DFT-PBE predicts that a neutral Si-on-Ni antisite in Ni2SiO4 in Fd-3m (28-atom cell) has a net spin moment of the cell of 12 μB and a largest spin moment on one atom of 1.504 μB. DFT-r2SCAN gives an O-for-N substitution in LiCa₃MgB₃N₆ in R3̄m (1 in 12) a net spin moment of the cell of 1 μB and a largest spin moment on one atom of 0.074 μB.